Calculated properties

| Formula | Symmetry | Case | Method | Remark | Result |
|---|---|---|---|---|---|
| CH$_4$ on a β-Si$_3$N$_4$(0001) substrate with NH$_2$ and NH areal densities of 6.0 and 6.0 nm⁻², respectively | - | coverage 0.67 per nm², intact | r2SCAN+rVV10 | - | minimum non-bonding separation of adsorbate H from surface N 2.87 Å; maximum change in C–H bond length upon adsorption 0.002 Å |
| lone Ti atom on a substrate-free pristine InSe single layer | - | where it lands | r2SCAN+rVV10 | this method missed its lab check | vertical distance from the sheet midplane 4.21 Å |
| HfZrO4 | Pc | C on O's site next to a vacancy of O, polar orthorhombic phase, Hf and Zr in alternate (001) planes, charge -2, on the O site with 2 Hf at 2.13 to 2.25 Å and 2 Zr at 2.13 to 2.26 Å and the O site with 2 Hf at 2.12 to 2.24 Å and 2 Zr at 2.15 to 2.26 Å | r2SCAN meta-GGA | - | Zr Bader charge (one atom, 1.7 Å from the defect center) 2.25 e; Zr Bader charge (one atom, 1.8 Å from the defect center) 2.30 e; O Bader charge (one atom, 2.7 Å from the defect center) -1.32 e; O Bader charge (one atom, 2.8 Å from the defect center) -1.36 e; O Bader charge (one atom, 2.9 Å from the defect center) -1.33 e; mean Bader charge on 3 O atoms at 3.0 Å from the defect centre -1.35 e |
| threefold-coordinated C atom on a top-layer Si site (three C neighbors, one dangling bond) near the polar 4H-SiC/SiO$_2$ interface in model 4 | - | 1.1 Å into the 4H-SiC from interface 1, the Si face, (0001), of 4H-SiC against SiO2 | HSE06 hybrid DFT | one site in one model; this method failed its lab check | E$_{opt}$(+1 → 0) above E$_V$ of 4H-SiC 1.96 eV; reorganisation energy released in charge state 0 after vertical charge transition from +1 0.48 eV; E$_{opt}$(0 → +1) above E$_V$ of 4H-SiC 0.92 eV; reorganisation energy released in charge state +1 after vertical charge transition from 0 0.56 eV; mass-weighted structural difference between the equilibrium geometries in charge states +1 and 0 0.9 amu^½ Å |